{"compound": "zirconium disilicide (ZrSi₂)", "space_group": "Cmcm, #63", "system": "migration of the O interstitial, in the fastest direction, along [100]", "method": "r2SCAN + harmonic transition-state theory", "remark": "not checked against measurements; an unconverged hop may be higher; most of the impurity would be trapped at vacancies, so a measured diffusivity would be lower", "base-10 logarithm of the diffusivity D (m²/s) at 100 °C": -16.7, "base-10 logarithm of the diffusivity D (m²/s) at 400 °C": -12.1, "base-10 logarithm of the diffusivity D (m²/s) at 800 °C": -9.9, "activation energy for diffusion from the Arrhenius slope at 400 °C [eV]": 0.78, "log10 D0 (D0 in m²/s, T = 400 °C)": -6.3}
{"compound": "initially bare Si(111), with adatoms and rest atoms (2×2), after adsorbing 7.8 HCl per nm²", "system": "1.53 nm² cell", "method": "r2SCAN+rVV10", "remark": "a rebuilt layer, which a real surface needn't reach", "mean Bader charge before the modification (lifted surface Si bonded to 2 Cl and 1 H of the added atoms) [e]": -0.49, "mean Bader charge after the modification (lifted surface Si bonded to 2 Cl and 1 H of the added atoms) [e]": 2.07, "mean length of the intact back bonds to Si before the modification (lifted surface Si bonded to 2 Cl and 1 H of the added atoms) [Å]": 2.389, "mean length of the intact back bonds to Si after the modification (lifted surface Si bonded to 2 Cl and 1 H of the added atoms) [Å]": 2.368}
{"compound": "monoclinic HfO2", "space_group": "P21/c", "system": "Zr on Hf's site next to Zr on Hf's site, net spin 0 μB at charge 0 and 1 μB at charge -1", "method": "DD-r2SCAN", "remark": "the host also self-traps holes; such values missed their lab check", "emission linewidth at 0 K for hole capture by the -1 charge state [eV]": 0.54}
{"compound": "Al₂SbAs", "space_group": "P4̄m2, #115", "system": "N_{As}, an ordered alloy, in the growth that favours it most, with chemical potentials relative to the elements of -2.87 eV for N and -0.74 eV for As", "method": "r2SCAN+rVV10 with HSE06 band edges", "remark": "the defect may not keep this charge in a larger cell; not checked against measurements", "defect formation energy at the valence band maximum (q = -1) [eV]": 4.26, "defect formation energy at the valence band maximum (q = -2) [eV]": 6.14}
{"compound": "α-cristobalite SiO2(101) with 4.9 single silanols per nm²", "system": "reaction B-O-H* + GaMe3 → B-O-GaMe2* + CH4 (next cycle's ligand exchange; following O-H* + BCl3 → O-BCl2* + HCl and then O-BCl2* + H2O → O-BCl(OH)* + HCl and then O-BCl(OH)* + H2O → O-B(OH)2* + HCl; the grafted B is bonded to one O of the surface), 1.63 nm² cell", "method": "transition-state theory on HSE06-D3(BJ)//r2SCAN+rVV10 with a CCSD(T) cluster correction", "remark": "r2SCAN+rVV10 missed its lab check on barriers", "common logarithm of the reaction rate in s⁻¹ per open site under 1 Torr of reactant gas at 100 °C": -3.9, "common logarithm of the reaction rate in s⁻¹ per open site under 1 Torr of reactant gas at 200 °C": -3.1, "common logarithm of the reaction rate in s⁻¹ per open site under 1 Torr of reactant gas at 300 °C": -2.6, "common logarithm of the reaction rate in s⁻¹ per open site under 1 Torr of reactant gas at 400 °C": -2.1, "log10 surface reaction rate constant (s⁻¹, from the adsorbed state, 100 °C)": -2.0, "log10 surface reaction rate constant (s⁻¹, from the adsorbed state, 200 °C)": 1.1}
{"compound": "hexagonal lanthanum oxide", "system": "(Vac_{O}–Al_{La}) defect complex, charge -1, spin 1/2, on the O site with 4 La at a mean 2.39 Å, about Cs symmetry, nucleus: La with 6 O at 2.38 to 2.84 Å, with the most spin, mean of 2 alike", "method": "r2SCAN on HSE06 geometries", "remark": "hardly checked against measurements for such a metal; the orbital term is left out, and may be large; the isotropic part lacks core polarization", "¹³⁹La Fermi contact hyperfine coupling [MHz]": 90.8, "anisotropic ¹³⁹La hyperfine coupling constant b (A∥ = a + 2b) [MHz]": 13.6}
{"compound": "amorphous In-Zn mixed oxide with a molar In-to-Zn ratio of 5:1", "system": "O atom (bonded to 4 In; to 3 In without the defect; 3.26 Å from the defect) at an O vacancy (charge +2; the missing O was bonded to 3 In and 1 Zn; nearest metals Zn at 2.1 Å, In at 2.4 Å, In at 2.5 Å, In at 2.6 Å and In at 3.1 Å)", "method": "HSE06 on r2SCAN geometries", "remark": "such values missed their lab check; a learned potential made the glass", "¹⁷O NMR quadrupolar coupling parameter C_Q [MHz]": 3.35}
{"compound": "Sc-doped polar orthorhombic HfO₂ (Pca2₁) with Sc on 6.25% of cation sites and charge-compensating vacancies on 1.56% of O sites", "system": "clamped to the polar phase's (001) plane at +1% biaxial strain, in its own lowest orientation, one quasi-random Hf30Sc2O63 cell", "method": "r2SCAN+rVV10", "remark": "not checked against measurements", "energy relative to the polar orthorhombic Pca2_1 film [meV per formula unit]": -6.0}